{"compound": "V2N", "space_group": "P-31m", "system": "Ru migration by the vacancy mechanism, on V's site, paired with a vacancy of V", "method": "PBEsol on r²SCAN geometries", "remark": "the same calculation in r2SCAN missed its lab check; a lower path may be missing", "activation energy of diffusion at a fixed vacancy concentration [eV]": 2.38}
{"compound": "hexagonal vanadium nitride", "space_group": "P6̄m2", "system": "W diffusion by exchange with a vacancy, on V's site, paired with a vacancy of V", "method": "RPBE on r²SCAN geometries", "remark": "the same calculation in r2SCAN missed its lab check", "activation energy of diffusion at a fixed vacancy concentration [eV]": 2.90}
{"compound": "cubic nickel monoaluminide", "space_group": "Pm3̄m", "system": "Mo diffusion by exchange with a vacancy, on Al's site, paired with a vacancy of Al", "method": "RPBE on r²SCAN geometries", "remark": "the same calculation in r2SCAN missed its lab check", "activation energy of diffusion at a fixed vacancy concentration [eV]": 1.77}
{"compound": "trigonal tantalum hemicarbide", "space_group": "P3̄m1", "system": "Ag diffusion by exchange with a vacancy, on Ta's site, paired with a vacancy of Ta", "method": "RPBE on r²SCAN geometries", "remark": "the same calculation in r2SCAN missed its lab check", "activation energy of diffusion at a fixed vacancy concentration [eV]": 2.29}
{"compound": "hexagonal Ti₂AlN", "space_group": "P6₃/mmc", "system": "Ru diffusion by exchange with a vacancy, on Al's site, paired with a vacancy of Al", "method": "optB86b-vdW on r²SCAN geometries", "remark": "the same calculation in r2SCAN missed its lab check", "activation energy of diffusion at a fixed vacancy concentration [eV]": 0.80}
{"compound": "hexagonal niobium nitride", "space_group": "P6̄m2", "system": "Ru diffusion by exchange with a vacancy, on Nb's site, paired with a vacancy of Nb", "method": "r2SCAN meta-GGA", "remark": "this method missed its lab check", "activation energy of diffusion at a fixed vacancy concentration [eV]": 2.03}
{"compound": "hexagonal tantalum diboride", "space_group": "P6/mmm", "system": "Cu diffusion by exchange with a vacancy, on Ta's site, paired with a vacancy of Ta", "method": "RPBE on r²SCAN geometries", "remark": "the same calculation in r2SCAN missed its lab check", "activation energy of diffusion at a fixed vacancy concentration [eV]": 4.94}
{"compound": "hexagonal zirconium diboride", "space_group": "P6/mmm", "system": "Ru diffusion by exchange with a vacancy, on Zr's site, paired with a vacancy of Zr", "method": "PBEsol on r²SCAN geometries", "remark": "the same calculation in r2SCAN missed its lab check; may not be converged with the cell's size; an upper bound", "activation energy of diffusion at a fixed vacancy concentration [eV]": 4.62}
{"compound": "tetragonal copper dialuminide", "space_group": "I4/mcm", "system": "Mn diffusion by exchange with a vacancy, on Al's site, paired with a vacancy of Al", "method": "optB86b-vdW on r²SCAN geometries", "remark": "the same calculation in r2SCAN missed its lab check; an upper bound", "activation energy of diffusion at a fixed vacancy concentration [eV]": 0.56}
{"compound": "tetragonal tungsten disilicide", "space_group": "I4/mmm", "system": "Cu diffusion by exchange with a vacancy, on Si's site, paired with a vacancy of Si", "method": "r2SCAN meta-GGA", "remark": "this method missed its lab check; may not be converged with the cell's size", "activation energy of diffusion at a fixed vacancy concentration [eV]": 1.21}
{"compound": "cubic titanium carbide", "space_group": "Fm3̄m", "system": "Ni diffusion by exchange with a vacancy, on C's site, paired with a vacancy of C", "method": "PBEsol on r²SCAN geometries", "remark": "the same calculation in r2SCAN missed its lab check", "activation energy of diffusion at a fixed vacancy concentration [eV]": 2.08}
{"compound": "tetragonal molybdenum disilicide", "space_group": "I4/mmm", "system": "Ti diffusion by exchange with a vacancy, on Mo's site, paired with a vacancy of Mo", "method": "optB86b-vdW on r²SCAN geometries", "remark": "the same calculation in r2SCAN missed its lab check; may not be converged with the cell's size; a structure wasn't relaxed in its final electronic state; an upper bound", "activation energy of diffusion at a fixed vacancy concentration [eV]": 5.74}
{"compound": "trigonal ditungsten carbide", "space_group": "P3̄1m", "system": "Ni diffusion by exchange with a vacancy, on W's site, paired with a vacancy of W", "method": "RPBE on r²SCAN geometries", "remark": "the same calculation in r2SCAN missed its lab check", "activation energy of diffusion at a fixed vacancy concentration [eV]": 2.53}
{"compound": "cubic tantalum carbide", "space_group": "Fm3̄m", "system": "Ti diffusion by exchange with a vacancy, on Ta's site, paired with a vacancy of Ta", "method": "RPBE on r²SCAN geometries", "remark": "the same calculation in r2SCAN missed its lab check", "activation energy of diffusion at a fixed vacancy concentration [eV]": 5.31}
{"compound": "hexagonal niobium diboride", "space_group": "P6/mmm", "system": "Ru diffusion by exchange with a vacancy, on Nb's site, paired with a vacancy of Nb", "method": "RPBE on r²SCAN geometries", "remark": "the same calculation in r2SCAN missed its lab check; an upper bound; a lower path may be missing", "activation energy of diffusion at a fixed vacancy concentration [eV]": 4.62}
{"compound": "orthorhombic molybdenum mononitride", "space_group": "Pnma", "system": "Ti diffusion by exchange with a vacancy, on Mo's site, paired with a vacancy of Mo, axes b < c < a", "method": "optB86b-vdW on r²SCAN geometries", "remark": "the same calculation in r2SCAN missed its lab check; the perfect host can distort, which makes this less sure", "activation energy of diffusion at a fixed vacancy concentration [eV]": 2.87}
{"compound": "cubic scandium trialuminide", "space_group": "Pm3̄m", "system": "Si diffusion by exchange with a vacancy, on Al's site, paired with a vacancy of Al", "method": "PBEsol on r²SCAN geometries", "remark": "the same calculation in r2SCAN missed its lab check", "activation energy of diffusion at a fixed vacancy concentration [eV]": 0.90}
{"compound": "orthorhombic titanium disilicide", "space_group": "Fddd", "system": "Zn diffusion by exchange with a vacancy, on Si's site, paired with a vacancy of Si, axes a < b < c", "method": "optB86b-vdW on r²SCAN geometries", "remark": "the same calculation in r2SCAN missed its lab check", "activation energy of diffusion at a fixed vacancy concentration [eV]": 0.63}
{"compound": "orthorhombic nickel monosilicide", "space_group": "Pnma", "system": "Co diffusion by exchange with a vacancy, on Si's site, paired with a vacancy of Si, axes b < a < c", "method": "PBEsol on r²SCAN geometries", "remark": "the same calculation in r2SCAN missed its lab check; an upper bound", "activation energy of diffusion at a fixed vacancy concentration [eV]": 0.76}
{"compound": "cubic ruthenium aluminide", "space_group": "Pm3̄m", "system": "Pd diffusion by exchange with a vacancy, on Ru's site, paired with a vacancy of Ru", "method": "RPBE on r²SCAN geometries", "remark": "the same calculation in r2SCAN missed its lab check", "activation energy of diffusion at a fixed vacancy concentration [eV]": 2.06}
{"compound": "cubic cobalt disilicide", "space_group": "Fm3̄m", "system": "Ru diffusion by exchange with a vacancy, on Co's site, paired with a vacancy of Co", "method": "RPBE on r²SCAN geometries", "remark": "the same calculation in r2SCAN missed its lab check; an upper bound", "activation energy of diffusion at a fixed vacancy concentration [eV]": 1.94}
{"compound": "MoC", "space_group": "P-6m2", "system": "Co migration by the vacancy mechanism, on Mo's site, paired with a vacancy of Mo", "method": "optB86b-vdW on r²SCAN geometries", "remark": "the same calculation in r2SCAN missed its lab check", "activation energy of diffusion at a fixed vacancy concentration [eV]": 2.65}
{"compound": "tetragonal dititanium nitride", "space_group": "P4₂/mnm", "system": "W diffusion by exchange with a vacancy, on Ti's site, paired with a vacancy of Ti", "method": "RPBE on r²SCAN geometries", "remark": "the same calculation in r2SCAN missed its lab check", "activation energy of diffusion at a fixed vacancy concentration [eV]": 3.17}
{"compound": "orthorhombic dimolybdenum carbide", "space_group": "Pbcn", "system": "Ru diffusion by exchange with a vacancy, on Mo's site, paired with a vacancy of Mo, axes a < c < b", "method": "r2SCAN meta-GGA", "remark": "this method missed its lab check; a lower path may be missing", "activation energy of diffusion at a fixed vacancy concentration [eV]": 2.32}
{"compound": "hexagonal tantalum nitride", "space_group": "P6̄m2", "system": "Mo diffusion by exchange with a vacancy, on Ta's site, paired with a vacancy of Ta", "method": "optB86b-vdW on r²SCAN geometries", "remark": "the same calculation in r2SCAN missed its lab check", "activation energy of diffusion at a fixed vacancy concentration [eV]": 3.43}
{"compound": "tetragonal TiAlN₂", "space_group": "I4₁/amd", "system": "V_N-mediated Co_N diffusion, an ordered alloy", "method": "PBEsol on r²SCAN geometries", "remark": "the same calculation in r2SCAN missed its lab check; a lower path may be missing", "activation energy of diffusion at a fixed vacancy concentration [eV]": 2.37}
{"compound": "ZrN", "space_group": "Fm-3m", "system": "Mn migration by the vacancy mechanism, on N's site, paired with a vacancy of N", "method": "optB86b-vdW on r²SCAN geometries", "remark": "the same calculation in r2SCAN missed its lab check", "activation energy of diffusion at a fixed vacancy concentration [eV]": 2.44}
{"compound": "tetragonal Nb₄N₃", "space_group": "I4/mmm", "system": "W diffusion by exchange with a vacancy, on Nb's site, paired with a vacancy of Nb", "method": "r2SCAN meta-GGA", "remark": "this method missed its lab check", "activation energy of diffusion at a fixed vacancy concentration [eV]": 3.66}
{"compound": "tetragonal titanium trialuminide", "space_group": "I4/mmm", "system": "Co diffusion by exchange with a vacancy, on Al's site, paired with a vacancy of Al", "method": "r2SCAN meta-GGA", "remark": "this method missed its lab check", "activation energy of diffusion at a fixed vacancy concentration [eV]": 1.01}
{"compound": "cubic RuTi", "space_group": "Pm3̄m", "system": "Mo diffusion by exchange with a vacancy, on Ru's site, paired with a vacancy of Ru", "method": "RPBE on r²SCAN geometries", "remark": "the same calculation in r2SCAN missed its lab check; an upper bound", "activation energy of diffusion at a fixed vacancy concentration [eV]": 4.00}
{"compound": "hexagonal tungsten carbide", "space_group": "P6̄m2", "system": "Mg diffusion by exchange with a vacancy, on W's site, paired with a vacancy of W", "method": "PBEsol on r²SCAN geometries", "remark": "the same calculation in r2SCAN missed its lab check; may not be converged with the cell's size", "activation energy of diffusion at a fixed vacancy concentration [eV]": 2.79}
{"compound": "cubic hafnium nitride", "space_group": "Fm3̄m", "system": "Ru diffusion by exchange with a vacancy, on Hf's site, paired with a vacancy of Hf", "method": "RPBE on r²SCAN geometries", "remark": "the same calculation in r2SCAN missed its lab check; a lower path may be missing", "activation energy of diffusion at a fixed vacancy concentration [eV]": 2.50}